Calculated properties

Crystal & Symmetry & System & Functional & Remark & Result \\
\hline
hexagonal TiNbCN & P$\bar{6}$m2, hexagonal & - & DFT-r2SCAN & - & DOS within ~0.4 eV of E$_F$ 0.477 states/eV per atom \\
tetragonal TaRuCoAl & P4mm, tetragonal & $\mathrm{Au_{Ru}}$ defect, site fraction 1/8 & DFT-PBEsol & - & DOS within ~0.4 eV of E$_F$ 0.656 states/eV per atom \\
HfTiSe4 & P-3m1 & - & r²SCAN+D3(BJ) & doubtful: the average over energy may be far from the value at the Fermi level itself, and can even change the other way & DOS within ~0.4 eV of E$_F$ 0.183 states/eV per atom \\
trigonal SnSi$_4$C$_3$Ge$_2$ & P3m1, trigonal & neutral $\mathrm{Ge_{Si}}$ defect (site 1 of 4), 30-atom host supercell & vdW-DF-C09 & - & DOS within ~0.4 eV of E$_F$ 0.165 states/eV per atom \\
orthorhombic PtNiSi$_2$ & Pmc2$_1$, orthorhombic & $\mathrm{Cu_{Ni}}$ defect (next to 2 Ni, 2 Pt and 6 Si), 12.5% Cu substitution & DFT-PBE & - & DOS within ~0.4 eV of E$_F$ 0.306 states/eV per atom \\
Ta3Sn & Pm-3n & - & WC & doubtful & DOS within ~0.4 eV of E$_F$ 0.916 states/eV per atom \\
Chevrel-phase Mo$_6$InSe$_8$ & - & $\mathrm{Br_{Se}}$ defect (3-fold site), site fraction 1/16 & DFT-PBEsol & - & DOS within ~0.4 eV of E$_F$ 0.492 states/eV per atom \\
orthorhombic Nb$_2$AsP & Imm2, orthorhombic & biaxially strained by -0.75% in the (001) plane (tetragonal {001}) & DFT-PBEsol & - & DOS within ~0.4 eV of E$_F$ 0.273 states/eV per atom \\
orthorhombic molybdenum tetraboride & Immm, orthorhombic & $\mathrm{C_{B}}$ defect, site fraction 1/20 & DFT-r2SCAN & - & DOS within ~0.4 eV of E$_F$ 0.110 states/eV per atom \\
TiSnPtSe6 & P3m1 & - & DFT-PBE & - & DOS within ~0.4 eV of E$_F$ 0.275 states/eV per atom \\
monoclinic Hf$_2$Ti$_2$CN & Pm, monoclinic & vanadium substitutional on Hf (next to 2 C and 1 N), 12.5% V substitution & TPSS & - & DOS within ~0.4 eV of E$_F$ 0.543 states/eV per atom \\
orthorhombic Ti$_4$Si$_3$Ge & Fmmm, orthorhombic & $\mathrm{Al_{Si}}$ defect (next to 4 Si and 8 Ti), 16.7% Al substitution & DFT-r2SCAN & - & DOS within ~0.4 eV of E$_F$ 0.558 states/eV per atom \\
La2Zn6Sn2Ge & Amm2 & - & vdW-DF2 & - & DOS within ~0.4 eV of E$_F$ 0.346 states/eV per atom; mixing energy relative to La$_2$Zn$_6$Ge$_3$ and La$_2$Zn$_6$Sn$_3$ in the P$\bar{6}$2m structure 5.634 meV atom⁻¹ \\
orthorhombic CoCuSi$_2$ & Pmc2$_1$, orthorhombic & $\mathrm{Pt_{Co}}$ defect, 12.5% Pt substitution & DFT (LDA) & - & DOS within ~0.4 eV of E$_F$ 0.317 states/eV per atom \\
Si3C & R-3m & P substituting for Si (next to 3 C), 16.7% P & DFT-PBEsol & - & DOS within ~0.4 eV of E$_F$ 0.233 states/eV per atom \\
orthorhombic TaWMo$_2$P$_4$ & Amm2, orthorhombic & - & PBEsol+SOC & - & DOS within ~0.4 eV of E$_F$ 0.453 states/eV per atom \\
L12 LaSn3 & Pm-3m & - & DFT-PBE & - & DOS within ~0.4 eV of E$_F$ 0.502 states/eV per atom \\
rhombohedral Hf$_2$Ti$_2$C$_3$N & R3m, rhombohedral & neutral $\mathrm{C_{N}}$ defect, 32-atom host supercell & DFT-PBEsol & - & DOS within ~0.4 eV of E$_F$ 0.183 states/eV per atom \\
NiAs-type nickel(II) telluride & P6$_3$/mmc, hexagonal & - & DFT-r2SCAN & - & DOS within ~0.4 eV of E$_F$ 0.627 states/eV per atom \\
cubic Ta$_3$NbC$_4$ & Pm$\bar{3}$m, cubic & $\mathrm{Hf_{Nb}}$ defect, site fraction 1/4 & optB88-vdW & - & DOS within ~0.4 eV of E$_F$ 0.333 states/eV per atom \\
rhombohedral PdNi & R$\bar{3}$m, rhombohedral & $\mathrm{Cd_{Pd}}$ defect, 12.5% Cd substitution & DFT-PBE & - & DOS within ~0.4 eV of E$_F$ 1.327 states/eV per atom; electron spin polarization in an energy window around E$_F$ -58.85 %; total spin moment per cell 7.081 μB; largest on-site spin moment 0.820 μB \\
Ga2Al2N3Sb & Pm & neutral Sb-on-Ga antisite (next to 1 N), 32-atom cell & DFT-PBEsol & - & DOS within ~0.4 eV of E$_F$ 0.112 states/eV per atom \\
NbC & F-43m & neutral Nb vacancy, 32-atom cell & DFT-PBE & - & DOS within ~0.4 eV of E$_F$ 0.443 states/eV per atom \\
monoclinic Li$_2$ZnSi$_3$ & Cm, monoclinic & neutral $\mathrm{V_{Li}}$ defect (10-fold site), 24-atom host supercell & PW91 & - & DOS within ~0.4 eV of E$_F$ 0.163 states/eV per atom \\